{"compound": "ZrTiSeTe₃", "space_group": "Pm", "system": "substitutional indium impurity at the titanium site (In_Ti), 1 in 4", "method": "HSEsol", "remark": "doubtful: the average over energy may be far from the value at the Fermi level itself, and can even change the other way", "D(E) averaged from about 0.4 eV below to about 0.4 eV above E_F [states/eV per atom]": 0.193}
{"compound": "Hf₂Zr₂N₃", "space_group": "C2/m", "system": "(001)-oriented surface, 10.8 Å film", "method": "PBEsol", "work function Φ [eV]": 3.58}
{"compound": "ScZrTi₂P₂", "space_group": "I4mm", "system": "neutral vacant phosphorus site (Va_P) (next to 4 Sc, 4 Ti and 1 Zr), 30-atom cell, from the pure elements", "method": "mBEEF", "remark": "doubtful: it includes the strain energy of another functional's geometry", "E_f [eV]": 4.80}
{"compound": "Nb4WGe3", "space_group": "I4/mcm", "system": "(100) surface, 10.0 Å film", "method": "r2SCAN", "work function Φ [eV]": 4.24}
{"compound": "Mg₃HfTi₂N₆", "space_group": "C2/m", "system": "(010)-oriented surface, 9.2 Å film", "method": "HSE06", "valence band maximum below the vacuum level [eV]": 4.99}
{"compound": "Pd5Ag2Au", "space_group": "Cmmm", "method": "HSE06", "D(E) averaged from about 0.4 eV below to about 0.4 eV above E_F [states/eV per atom]": 0.591, "G_VRH [GPa]": 36.33, "E_VRH [GPa]": 100.5, "enthalpy of mixing ΔH_mix from the Cmmm end members Pd₅Ag₃ and Pd₅Au₃ [meV atom⁻¹]": 1.337, "Poisson's ratio (Voigt–Reuss–Hill average)": 0.384, "isotropic aggregate V_P [km/s]": 3.947}
{"compound": "Mg₂RhGa", "space_group": "P6₃/mmc", "system": "neutral rhodium-on-magnesium antisite defect (Rh_Mg), 32-atom cell", "method": "r2SCAN+SOC", "D(E) averaged from about 0.4 eV below to about 0.4 eV above E_F [states/eV per atom]": 0.439}
{"compound": "WCo", "space_group": "R3̄m", "system": "(101̄0)-oriented surface, 5.4 Å film", "method": "HSE06", "remark": "doubtful: it includes the strain energy of another functional's geometry", "surface energy σ [J/m^2]": 2.91}
{"compound": "Ag₂Cr₂SiS₆", "space_group": "C2/m", "system": "(010)-oriented surface, 15.4 Å film", "method": "r2SCAN+rVV10", "remark": "not the ground state", "valence band maximum below the vacuum level [eV]": 5.47}
{"compound": "TiTaNi₂Al₄", "space_group": "Pmm2", "method": "PBEsol", "B_0 [GPa]": 147}
{"compound": "CuMnBiSe₃", "space_group": "P2₁/m", "system": "(010)-oriented surface, 3.9 Å film", "method": "HSE06", "remark": "not the ground state", "calculated band gap E_g [eV]": 1.64}
{"compound": "Ti5Co6Zn", "space_group": "Immm", "system": "(001) surface, 6.2 Å film", "method": "PBEsol", "total magnetic moment per atom [Bohr magnetons per atom]": 0.00}
{"compound": "Zr₄InGe", "space_group": "P4/mcc", "system": "neutral indium-on-zirconium antisite defect (In_Zr), 24-atom cell, from the pure elements", "method": "PET-MAD-S 1.6 (machine-learned potential)", "E_f [eV]": 0.86}
{"compound": "Ag3GeS4", "space_group": "I-42m", "system": "neutral He interstitial, 32-atom cell", "method": "HSE06", "D(E) averaged from about 0.4 eV below to about 0.4 eV above E_F [states/eV per atom]": 0.480}
{"compound": "hexagonal InGaO3", "space_group": "P63/mmc", "system": "Bi substituting for In, 1 in 6", "method": "HSE06", "calculated largest energy gap near the Fermi level [eV]": 2.664, "calculated energy gap between occupied and unoccupied states [eV]": 2.664, "lab value": "undoped InGaO3 (β-Ga2O3 type, C2/m): band gap 3.3 eV (approximate)"}
{"compound": "SnGeTe₂", "space_group": "Pm", "system": "substitutional aluminum impurity at the germanium site (Al_Ge) (site 2 of 2), 1 in 8", "method": "vdW-DF-cx", "remark": "doubtful: it includes the strain energy of another functional's geometry", "energy of substitution [eV]": -0.10}
{"compound": "Zr₃Ta₃Al₂C₄", "space_group": "P3m1", "system": "substitutional zinc impurity at the aluminum site (Zn_Al) (next to 6 Al, 3 Ta and 3 Zr), 1 in 6", "method": "r2SCAN", "energy of substitution [eV]": 0.74}
{"compound": "MgZn₃SeTe₃", "space_group": "Cm", "method": "BEEF-vdW", "remark": "doubtful: it includes the strain energy of another functional's geometry", "heat of formation [eV atom⁻¹]": -0.62}
{"compound": "LuAlNb2O8", "space_group": "P1", "system": "neutral Nb vacancy (5-fold site), 36-atom cell", "method": "HSE06", "mean outward displacement of first-shell atoms from the defect site [Å]": 0.205, "maximum change in position of a host atom [Å]": 0.572}
{"compound": "Be₂₅As₂Te₂₇", "space_group": "R3m", "system": "far pair", "method": "r2SCAN", "d_min(As–As) [Å]": 6.996}
{"compound": "S", "space_group": "P3₂21", "system": "substitutional cadmium (Cd_S) (site 1 of 2), 5.56% Cd", "method": "GW (G₀W₀@PBEsol)", "calculated largest energy gap near the Fermi level [eV]": 2.061, "calculated energy gap between occupied and unoccupied states [eV]": 2.061, "lab value": "undoped S (Fddd): band gap 2.5 eV"}
{"compound": "Rb₂AgCoCl₆", "space_group": "P3̄m1", "method": "PBEsol", "lowest optical phonon frequency at Γ (imaginary shown as negative) [cm⁻¹]": 46.48}
{"compound": "Sr₂CuGa", "space_group": "R3m", "system": "(112̄0)-oriented surface, 6.5 Å film", "method": "r2SCAN", "surface energy σ [J/m^2]": 0.67}
{"compound": "Ti12Mo2FeNi", "space_group": "Cmmm", "method": "r2SCAN", "volume per atom [Å³ per atom]": 15.8}
{"compound": "RaN₂", "space_group": "C2/c", "system": "(010)-oriented surface, 4.5 Å film", "method": "r2SCAN", "work function Φ [eV]": 1.28}
{"compound": "Sc₃ZrN₄", "space_group": "Cmmm", "system": "substitutional oxygen impurity at the nitrogen site (O_N) (next to 4 Sc and 2 Zr), 1 in 16", "method": "PBEsol", "energy of substitution [eV]": -2.14}
{"compound": "Cd₃ZnSTe₃", "space_group": "R3m", "system": "neutral cadmium-on-zinc antisite defect (Cd_Zn), 32-atom cell, from the pure elements", "method": "vdW-DF2", "remark": "doubtful: it includes the strain energy of another functional's geometry", "E_f [eV]": 0.49}
{"compound": "Fr₄CuBr₃", "space_group": "Cmmm", "method": "MS1", "heat of formation [eV atom⁻¹]": -1.27}
{"compound": "Sn3Si4Ge7", "space_group": "Imm2", "method": "PBEsol", "D(E) averaged from about 0.4 eV below to about 0.4 eV above E_F [states/eV per atom]": 0.072}
{"compound": "Hf₂CrB₆", "space_group": "P3̄1m", "system": "substitutional titanium impurity at the hafnium site (Ti_Hf), 1 in 6", "method": "optB86b-vdW", "D(E) averaged from about 0.4 eV below to about 0.4 eV above E_F [states/eV per atom]": 0.280, "near-E_F spin polarization [%]": 38.02, "total spin moment m_s of the cell [Bohr magnetons]": 5.759, "largest local magnetic moment (spin contribution) [Bohr magnetons]": 1.849}
{"compound": "PtTa₂Se₆", "system": "substitutional tungsten impurity at the tantalum site (W_Ta) in a sheet, 1 in 6", "method": "r2SCAN", "energy of substitution [eV]": 1.87}
{"compound": "TiTaPt2Al4", "space_group": "Pmm2", "system": "neutral Ti vacancy, 32-atom cell, from the pure elements", "method": "vdW-DF2", "remark": "doubtful: it includes the strain energy of another functional's geometry", "E_f [eV]": -0.04}